Simulation summary

With DFT-PBEsol, we obtain for monoclinic Zn₂Sn₂BiP₂As (C2, no. 5) an average bond length from P to its 4 closest atoms of 2.473 angstrom and an average bond length from Bi to its 4 closest atoms of 2.762 angstrom.
Experiment gives unstrained MgSiO3 (enstatite, Pbca) a band gap of 8.8 eV (300 K, normal-incidence specular reflectance). With N12-SX, we obtain for akimotoite (magnesium metasilicate) (uniaxially strained by +3% along [0001]) a calculated band-gap energy of 8.42 eV.
Calculations on tetragonal MnCuN (P4/nmm, no. 129) (under 12 GPa) with r2SCAN+SOC yield a net magnetic moment μ of 1.10 Bohr magnetons per atom.
With PET-OMAD-S+D3(BJ) (machine-learned potential), we obtain for monoclinic H₄SnP₂F₂ (C2/m, no. 12) (-3% biaxial strain parallel to (001)) a lowest zone-centre optic mode frequency (negative when imaginary) of 46.88 cm-1.